DFT results

Task: estimate the DFT (PBEsol) result for zinc(II) sulfide (ZnS) (space group F-43m, no. 216) (under [110] uniaxial tensile stress).
Answer: true stress in tension at 30% strain 11.3 GPa

Task: estimate the DFT (PBEsol) result for an ordered alloy with Pt on 1 of 16 W sites in W (space group Im-3m) (neutral W15Pt cell of symmetry Pm-3m, in tension along [100], other stresses relaxed).
Answer: true stress in tension at 15% strain 20.1 GPa